| Compound | System | Functional | Remark | Result |
|---|---|---|---|---|
| low-density amorphous InGaZnO4 (5.53 g/cm³) | Ga atom (neighbours O at 1.80, 1.84 and 1.87 Å; H at 1.72 Å; nearest metal In at 3.15 Å; 1.72 Å from the defect) at an O vacancy holding one H (charge -1; as H on metal; the missing O was bonded to 2 In, 1 Ga and 1 Zn; nearest metals Zn at 1.9 Å, Ga at 2.0 Å, In at 2.6 Å, In at 2.8 Å and Ga at 3.2 Å) | r2SCAN | such values missed their lab check; a learned potential made the glass; metals trap two of the electrons, and in HSE06 such forms are almost never as stable as charge +1 | ⁷¹Ga quadrupolar coupling constant C_Q -23.7 MHz; asymmetry parameter of the nuclear quadrupole interaction 0.63 |
| a-Ga2O3 | Ga atom (bonded to 4 O; 3.86 Å from the defect) at an O vacancy holding two H (charge +2; as one H on metal and a hydroxyl; the missing O was bonded to 4 Ga; nearest metals Ga at 1.8 Å, Ga at 2.1 Å, Ga at 2.2 Å, Ga at 2.4 Å and Ga at 3.3 Å) | HSE06 on r2SCAN geometries | such values missed their lab check; a learned potential made the glass | ⁷¹Ga quadrupolar coupling constant C_Q 12.1 MHz |
| amorphous In-Ga oxide (In:Ga = 3:1) | Ga atom (bonded to 4 O at 1.81 to 1.88 Å), defect-free, quenched sample 2 | r2SCAN | such values missed their lab check; a learned potential made the glass | ⁷¹Ga quadrupolar coupling constant C_Q 18.3 MHz; asymmetry parameter of the nuclear quadrupole interaction 0.24 |
| amorphous In-Ga-Zn oxide (In:Ga:Zn = 1:3:2) | Ga atom (bonded to 5 O at 1.84 to 2.11 Å), defect-free, quenched sample 2 | r2SCAN with semicore states | such values missed their lab check; a learned potential made the glass; the sign means little, as η is near 1 | ⁷¹Ga quadrupolar coupling constant C_Q -19.0 MHz |
| amorphous indium gallium zinc oxide with an atomic ratio of In:Ga:Zn = 2:2:1 | Ga atom (bonded to 4 O at 1.84 to 1.89 Å) (the higher in coupling of 2 such), undefected host, quenched structure no. 4 | LAK on r2SCAN geometries | such values missed their lab check; a learned potential made the glass | ⁷¹Ga quadrupolar coupling constant C_Q 11.6 MHz |
| amorphous In-Ga-O with In:Ga = 1:2 | Ga atom (bonded to 4 O; to 5 O without the defect; 2.49 Å from the defect) at an O vacancy holding two H (charge +2; as one H on metal and a hydroxyl; the missing O was bonded to 1 In and 2 Ga; nearest metals Ga at 1.8 Å, In at 2.1 Å, Ga at 2.2 Å, In at 3.3 Å and Ga at 3.6 Å) | HSE06 on r2SCAN geometries | such values missed their lab check; a learned potential made the glass; the structure isn't a minimum in HSE06 | ⁷¹Ga quadrupolar coupling constant C_Q 29.9 MHz |
| amorphous indium gallium zinc oxide with an atomic ratio of In:Ga:Zn = 2:1:2 | Ga atom (bonded to 4 O; 2.31 Å from the defect) at an O vacancy holding one H (charge +1; as H on metal; the missing O was bonded to 2 Ga and 1 Zn; nearest metals Ga at 1.8 Å, Zn at 2.1 Å, Ga at 2.3 Å, Zn at 2.9 Å and In at 3.2 Å) | HSE06 on r2SCAN geometries | such values missed their lab check; a learned potential made the glass | ⁷¹Ga quadrupolar coupling constant C_Q 27.6 MHz |
| amorphous Ga-Zn oxide (Ga:Zn = 1:2) | Ga atom (bonded to 4 O at 1.83 to 1.88 Å) (the 3rd highest in coupling of 3 such), defect-free, quenched sample 2 | r2SCAN with semicore states | such values missed their lab check; a learned potential made the glass | ⁷¹Ga quadrupolar coupling constant C_Q -11.9 MHz |
| amorphous indium gallium zinc oxide with an atomic ratio of In:Ga:Zn = 1:1:4 | Ga atom (neighbours O at 1.83, 1.89, 2.01 and 2.16 Å; H at 1.58 Å; nearest metal In at 2.90 Å; 1.58 Å from the defect) at an O vacancy holding one H (charge +1; as H on metal; the missing O was bonded to 1 Ga and 3 Zn; nearest metals Ga at 1.7 Å, Zn at 1.9 Å, Zn at 2.5 Å, Zn at 2.6 Å and Zn at 3.2 Å) | r2SCAN | such values missed their lab check; a learned potential made the glass; includes a lasting rearrangement of the glass | ⁷¹Ga quadrupolar coupling constant C_Q -20.7 MHz; asymmetry parameter of the nuclear quadrupole interaction 0.85 |
| amorphous indium gallium zinc oxide with an atomic ratio of In:Ga:Zn = 1:2:1 | Ga atom (bonded to 5 O; 1.96 Å from the defect) at an O vacancy (charge +2; the missing O was bonded to 3 Ga; nearest metals Ga at 2.0 Å, Ga at 2.1 Å, Ga at 2.2 Å, Zn at 2.7 Å and Zn at 3.1 Å) | HSE06 on r2SCAN geometries | such values missed their lab check; a learned potential made the glass | ⁷¹Ga quadrupolar coupling constant C_Q 20.7 MHz |
| amorphous In-Ga-Zn oxide (In:Ga:Zn = 1:4:1) | Ga atom (bonded to 4 O; 3.35 Å from the defect) at an O vacancy holding two H (charge +2; as one H on metal and a hydroxyl; the missing O was bonded to 1 In and 2 Ga; nearest metals Ga at 1.6 Å, Ga at 2.0 Å, In at 2.6 Å, Ga at 3.2 Å and Ga at 3.3 Å) | r2SCAN | such values missed their lab check; a learned potential made the glass | ⁷¹Ga quadrupolar coupling constant C_Q -7.4 MHz; asymmetry parameter of the nuclear quadrupole interaction 0.61 |
| amorphous indium gallium zinc oxide with an atomic ratio of In:Ga:Zn = 2:1:3 | Ga atom (neighbours O at 1.82, 1.85 and 1.87 Å; H at 1.59 Å; nearest metal Zn at 3.03 Å; 1.59 Å from the defect) at an O vacancy holding one H (charge -1; as H on metal; the missing O was bonded to 1 In, 1 Ga and 2 Zn; nearest metals In at 1.9 Å, Ga at 1.9 Å, Zn at 2.4 Å, Zn at 2.4 Å and Zn at 3.4 Å) | LAK on r2SCAN geometries | such values missed their lab check; a learned potential made the glass; it may ionize in a larger cell; metals trap two of the electrons, and in HSE06 such forms are almost never as stable as charge +1 | ⁷¹Ga quadrupolar coupling constant C_Q 13.6 MHz; asymmetry parameter of the nuclear quadrupole interaction 0.66 |